Ti5VNi4 (space group P4/m), (211) surface
functional: DFT (r2SCAN)
specific surface energy: 1.99 J m⁻²

Fr₂SrCdAt₆ (space group P2₁/c), (111̄)-oriented surface
functional: r2SCAN+rVV10
specific surface energy: 0.21 J m⁻²

Ta₄Si (space group Cmcm)
functional: DFT (r2SCAN)
net magnetic moment μ: 0.00 μB per atom

Mg3NTe2 (space group P4/nmm)
functional: r2SCAN+rVV10
cell volume per atom: 21.6 Å^3/atom

GaSi₃N₅ (space group P6̄)
functional: DFT (r2SCAN)
cell volume per atom: 11.0 Å^3/atom

cubic Y₂O₃
functional: DFT (r2SCAN)
net magnetic moment μ: 0.00 μB per atom

PdScTe₃ (space group Cmcm)
functional: r2SCAN+rVV10
calculated energy gap: 0.00 eV

CrSiO₄(TeO₃) (space group R3)
functional: r2SCAN+rVV10
ΔEf: -1.87 eV per atom

Li₂(B₂H₇)(BH₄) (space group Pmn2₁)
functional: DFT (r2SCAN)
calculated energy gap: 6.22 eV

Al₂MoTe₄ (space group C2/m)
functional: r2SCAN+rVV10
ΔEf: -0.39 eV per atom

GeIr₂O₇ (space group Pnma)
functional: r2SCAN+rVV10
calculated energy gap: 0.00 eV

Ni₈Pd (space group I4/mmm), (211)-oriented surface
functional: DFT (r2SCAN)
specific surface energy: 2.25 J m⁻²